- amorphous InGaZnO4 (cooled at 3 K/ps), Zn atom (bonded to 4 O at 1.90 to 2.08 Å), defect-free, quenched sample 4: HSE06 on r²SCAN geometries (remark: such values missed their lab check; a learned potential made the glass) C_Q (e²qQ/h) of ⁶⁷Zn 35.8 MHz
- a-InGaZnO (In:Ga:Zn = 1:3:2), Zn atom (bonded to 4 O; 3.85 Å from the defect) at an O vacancy (charge +2; the missing O was bonded to 1 In, 1 Ga and 1 Zn; nearest metals Zn at 2.4 Å, In at 2.5 Å, Ga at 2.8 Å, Zn at 3.1 Å and Zn at 3.3 Å): LAK on r²SCAN geometries (remark: such values missed their lab check; a learned potential made the glass; the sign means little, as η is near 1) C_Q (e²qQ/h) of ⁶⁷Zn -23.6 MHz
- In-Zn-O in the amorphous phase (In:Zn at. ratio 1:1), Zn atom (bonded to 4 O; 2.25 Å from the defect) at interstitial H (charge -1; as a hydroxyl; nearest metals Zn at 2.3 Å, In at 2.5 Å, In at 2.6 Å, In at 2.8 Å and In at 2.8 Å): LAK on r²SCAN geometries (remark: such values missed their lab check; a learned potential made the glass; metals trap two of the electrons, and in HSE06 such forms are almost never as stable as charge +1; includes a lasting rearrangement of the glass) C_Q (e²qQ/h) of ⁶⁷Zn -11.9 MHz
- Ga-Zn-O in the amorphous phase (Ga:Zn at. ratio 2:1), Zn atom (bonded to 4 O; 3.58 Å from the defect) at an O vacancy holding one H (charge -1; as H on metal; the missing O was bonded to 2 Ga and 1 Zn; nearest metals Ga at 1.3 Å, Ga at 2.0 Å, Zn at 2.1 Å, Ga at 3.1 Å and Ga at 3.3 Å): HSE06 on r²SCAN geometries (remark: such values missed their lab check; a learned potential made the glass; metals trap two of the electrons, and in HSE06 such forms are almost never as stable as charge +1) C_Q (e²qQ/h) of ⁶⁷Zn 17.5 MHz
- a-InGaZnO (In:Ga:Zn = 1:1:2), Zn atom (bonded to 4 O; 3.59 Å from the defect) at interstitial H (charge +1; as a hydroxyl; nearest metals Zn at 2.3 Å, Zn at 2.5 Å, Ga at 2.5 Å, In at 2.9 Å and Ga at 3.0 Å): LAK on r²SCAN geometries (remark: such values missed their lab check; a learned potential made the glass; the sign means little, as η is near 1) C_Q (e²qQ/h) of ⁶⁷Zn 23.4 MHz
- amorphous In-Ga-Zn oxide (In:Ga:Zn = 4:2:3), Zn atom (bonded to 3 O and 1 H; to 4 O without the defect; 1.71 Å from the defect) at an O vacancy holding one H (charge +1; as H on metal; the missing O was bonded to 1 In, 1 Ga and 2 Zn; nearest metals Zn at 1.8 Å, Zn at 2.1 Å, In at 2.5 Å, Ga at 2.9 Å and Zn at 3.4 Å): LAK on r²SCAN geometries (remark: such values missed their lab check; a learned potential made the glass) C_Q (e²qQ/h) of ⁶⁷Zn 28.8 MHz
- a-InGaZnO (In:Ga:Zn = 1:1:4), Zn atom (bonded to 3 O; 3.78 Å from the defect) at an O vacancy (charge +2; the missing O was bonded to 1 In, 1 Ga and 1 Zn; nearest metals In at 2.2 Å, Zn at 2.3 Å, Ga at 2.8 Å, Zn at 3.1 Å and Zn at 3.4 Å): r²SCAN (remark: such values missed their lab check; a learned potential made the glass) C_Q (e²qQ/h) of ⁶⁷Zn 52.5 MHz, asymmetry parameter η of the electric field gradient tensor 0.38
- Ga-Zn-O in the amorphous phase (Ga:Zn at. ratio 1:1), Zn atom (bonded to 3 O; 3.97 Å from the defect) at an O vacancy (charge 0; the missing O was bonded to 1 Ga and 3 Zn; nearest metals Ga at 1.6 Å, Zn at 1.8 Å, Zn at 2.5 Å, Zn at 2.7 Å and Ga at 3.6 Å): HSE06 on r²SCAN geometries (remark: such values missed their lab check; a learned potential made the glass) C_Q (e²qQ/h) of ⁶⁷Zn 56.1 MHz
- In-Zn-O in the amorphous phase (In:Zn at. ratio 1:5), Zn atom (bonded to 4 O at 1.92 to 2.23 Å), pristine, quenched model 2: HSE06 on r²SCAN geometries (remark: such values missed their lab check; a learned potential made the glass) C_Q (e²qQ/h) of ⁶⁷Zn 23.0 MHz
- a-InGaZnO (In:Ga:Zn = 3:1:2), Zn atom (bonded to 5 O; 3.90 Å from the defect) at an O vacancy holding one H (charge -1; as H on metal; the missing O was bonded to 3 In and 1 Zn; nearest metals In at 1.7 Å, In at 2.1 Å, In at 2.5 Å, In at 2.7 Å and Zn at 3.7 Å): LAK on r²SCAN geometries (remark: such values missed their lab check; a learned potential made the glass; it may ionize in a larger cell; metals trap two of the electrons, and in HSE06 such forms are almost never as stable as charge +1) C_Q (e²qQ/h) of ⁶⁷Zn -23.5 MHz
- amorphous In-Ga-Zn oxide (In:Ga:Zn = 2:2:1), Zn atom (bonded to 4 O at 1.92 to 2.05 Å), defect-free, quenched sample 7: HSE06 on r²SCAN geometries (remark: such values missed their lab check; a learned potential made the glass; the sign means little, as η is near 1) C_Q (e²qQ/h) of ⁶⁷Zn -22.6 MHz
- a-InGaZnO (In:Ga:Zn = 1:2:1), Zn atom (bonded to 4 O; 3.23 Å from the defect) at an O vacancy holding one H (charge +1; as H on metal; the missing O was bonded to 3 Ga; nearest metals Ga at 1.7 Å, Ga at 2.7 Å, Zn at 3.2 Å, Ga at 3.3 Å and Zn at 3.5 Å): HSE06 on r²SCAN geometries (remark: such values missed their lab check; a learned potential made the glass) C_Q (e²qQ/h) of ⁶⁷Zn 25.6 MHz
- Ga-Zn-O in the amorphous phase (Ga:Zn at. ratio 1:5), Zn atom (neighbours O at 1.96, 1.99 and 2.02 Å; H at 1.70 Å; nearest metal Zn at 2.80 Å; 1.7 Å from the defect) at interstitial H (charge -1; as H on metal; nearest metals Zn at 1.7 Å, Zn at 1.8 Å, Zn at 2.6 Å, Zn at 3.3 Å and Zn at 3.3 Å): HSE06 on r²SCAN geometries (remark: such values missed their lab check; a learned potential made the glass; usually not the lowest form at this charge) C_Q (e²qQ/h) of ⁶⁷Zn -10.2 MHz, asymmetry parameter η of the electric field gradient tensor 0.62
- amorphous In-Ga-Zn oxide (In:Ga:Zn = 1:3:6), Zn atom (bonded to 4 O; 3.88 Å from the defect) at an O vacancy holding one H (charge -1; as H on metal; the missing O was bonded to 1 Ga and 3 Zn; nearest metals Zn at 1.4 Å, Zn at 1.4 Å, Zn at 1.6 Å, Zn at 3.4 Å and Zn at 3.4 Å): r²SCAN (remark: such values missed their lab check; a learned potential made the glass; metals trap two of the electrons, and in HSE06 such forms are almost never as stable as charge +1) C_Q (e²qQ/h) of ⁶⁷Zn 19.1 MHz, asymmetry parameter η of the electric field gradient tensor 0.35
- a-InGaZnO (In:Ga:Zn = 3:1:1), Zn atom (bonded to 4 O at 1.91 to 2.03 Å) (the higher in coupling of 2 such), pristine, quenched model 1: r²SCAN (remark: such values missed their lab check; a learned potential made the glass; the sign means little, as η is near 1) C_Q (e²qQ/h) of ⁶⁷Zn -15.4 MHz, asymmetry parameter η of the electric field gradient tensor 0.98
- In-Zn-O in the amorphous phase (In:Zn at. ratio 1:2), Zn atom (neighbours O at 1.91, 1.91 and 1.95 Å; H at 1.83 Å; nearest metal In at 3.00 Å; 1.83 Å from the defect) at an O vacancy holding one H (charge +1; as H on metal; the missing O was bonded to 2 In and 2 Zn; nearest metals Zn at 1.9 Å, In at 2.1 Å, In at 2.3 Å, Zn at 2.9 Å and Zn at 3.5 Å): LAK on r²SCAN geometries (remark: such values missed their lab check; a learned potential made the glass) C_Q (e²qQ/h) of ⁶⁷Zn 27.8 MHz, asymmetry parameter η of the electric field gradient tensor 0.53
- In-Zn-O in the amorphous phase (In:Zn at. ratio 1:3), Zn atom (bonded to 4 O at 1.94 to 2.03 Å), pristine, quenched model 3: HSE06 on r²SCAN geometries (remark: such values missed their lab check; a learned potential made the glass) C_Q (e²qQ/h) of ⁶⁷Zn 35.0 MHz
- a-InGaZnO (In:Ga:Zn = 2:1:3), Zn atom (bonded to 4 O at 1.94 to 2.01 Å), pristine, quenched model 2: r²SCAN (remark: such values missed their lab check; a learned potential made the glass; the sign means little, as η is near 1) C_Q (e²qQ/h) of ⁶⁷Zn 11.4 MHz, asymmetry parameter η of the electric field gradient tensor 1
- amorphous In-Ga-Zn oxide (In:Ga:Zn = 2:1:1), Zn atom (bonded to 4 O; 3.96 Å from the defect) at an O vacancy (charge 0; the missing O was bonded to 1 In, 1 Ga and 1 Zn; nearest metals Zn at 1.5 Å, Ga at 1.7 Å, In at 2.1 Å, Ga at 2.9 Å and Zn at 3.5 Å): HSE06 on r²SCAN geometries (remark: such values missed their lab check; a learned potential made the glass) C_Q (e²qQ/h) of ⁶⁷Zn -23.5 MHz
- amorphous In-Ga-Zn oxide (In:Ga:Zn = 5:1:3), Zn atom (bonded to 4 O; 3.75 Å from the defect) at an O vacancy holding one H (charge +1; as H on metal; the missing O was bonded to 2 In and 1 Zn; nearest metals In at 2.1 Å, In at 2.1 Å, Zn at 2.2 Å, In at 3.2 Å and Zn at 3.2 Å): r²SCAN (remark: such values missed their lab check; a learned potential made the glass; the sign means little, as η is near 1) C_Q (e²qQ/h) of ⁶⁷Zn 15.4 MHz, asymmetry parameter η of the electric field gradient tensor 0.91
- amorphous In-Ga-Zn oxide (In:Ga:Zn = 2:1:2), Zn atom (neighbours O at 1.92, 1.94, 1.99 and 2.10 Å; nearest metal In at 3.04 Å; 2.48 Å from the defect) at interstitial H (charge +1; as a hydroxyl; nearest metals Zn at 2.5 Å, Zn at 2.6 Å, In at 2.8 Å, Zn at 2.9 Å and Zn at 3.0 Å): HSE06 on r²SCAN geometries (remark: such values missed their lab check; a learned potential made the glass) C_Q (e²qQ/h) of ⁶⁷Zn 24.2 MHz, asymmetry parameter η of the electric field gradient tensor 0.45
- a-InGaZnO (In:Ga:Zn = 10:1:1), Zn atom (bonded to 4 O; to 5 O without the defect; 2.43 Å from the defect) at an O vacancy holding one H (charge +1; as H on metal; the missing O was bonded to 3 In and 1 Zn; nearest metals In at 2.1 Å, In at 2.2 Å, Zn at 2.4 Å, In at 2.8 Å and In at 3.4 Å): LAK on r²SCAN geometries (remark: such values missed their lab check; a learned potential made the glass) C_Q (e²qQ/h) of ⁶⁷Zn 30.6 MHz
- In-Zn-O in the amorphous phase (In:Zn at. ratio 2:1), Zn atom (neighbours O at 2.03, 2.04, 2.08 and 2.20 Å; H at 1.74 Å; nearest metal Zn at 2.87 Å; 1.74 Å from the defect) at an O vacancy holding one H (charge +1; as H on metal; the missing O was bonded to 2 In and 2 Zn; nearest metals In at 2.1 Å, Zn at 2.2 Å, Zn at 2.6 Å, In at 2.6 Å and Zn at 3.3 Å): LAK on r²SCAN geometries (remark: such values missed their lab check; a learned potential made the glass) C_Q (e²qQ/h) of ⁶⁷Zn -15.8 MHz, asymmetry parameter η of the electric field gradient tensor 0.50